Calculated properties

Q: What does HSE06 give for GaSb3N4 (P-43m)?
A: The calculated band gap is 0.00 eV.

Task: estimate the r2SCAN+D3(BJ)-ATM result for AsIn3Sb2 (Imm2) (+0.75% (001) biaxial strain).
Answer: calculated band gap 0.00 eV

Task: estimate the r²SCAN result for an atomically thin sheet of tin disulfide (SnS2).
Answer: calculated band gap 1.97 eV

Q: What does PBE0@PBE give for BeCd2S2Se (P3m1)?
A: The calculated band gap is 2.57 eV.

Task: estimate the LDA result for N5NbTi4 (R-3m) (-1.5% [0001] uniaxial strain).
Answer: calculated band gap 0.00 eV

Task: estimate the PBE0@PBE result for an atomically thin sheet of aluminum chloride (AlCl3).
Answer: calculated band gap 7.88 eV

Task: estimate the HSE03 result for ordered Sc0.5In0.5N (P4/mmm) (+2% [001] uniaxial strain).
Answer: calculated band gap 1.39 eV

Q: What does optB86b-vdW give for InGaAl2N4 (I-4)?
A: The calculated band gap is 2.04 eV.

Q: What does LDA give for SnZn3Te4 (P4/mmm) (at 4 GPa)?
A: The calculated band gap is 0.00 eV.

Q: What does HSE06@PBE give for ordered Sn0.5Si0.5O2 (P2)?
A: The calculated band gap is 4.01 eV.

Q: What does B3LYP give for CaCdPF (P4/nmm)?
A: The calculated band gap is 2.46 eV.

Task: estimate the r²SCAN result for BiSe4Ta (P-6m2).
Answer: calculated band gap 0.00 eV

Task: estimate the HSE06@PBE result for Br3Cl3LaY (P-6) (+2.25% (0001) biaxial strain).
Answer: calculated band gap 5.53 eV

Q: What does WC give for barium indium niobate (Ba2InNbO6) (P4/mmm)?
A: The calculated band gap is 0.35 eV.

Task: estimate the PBEsol result for AlGaInP3 (P3m1) (keeping the InGaAlAs3 lattice).
Answer: calculated band gap 0.39 eV

Task: estimate the r2SCAN+rVV10 result for In2LiMg2Pd3 (P-4m2).
Answer: calculated band gap 0.00 eV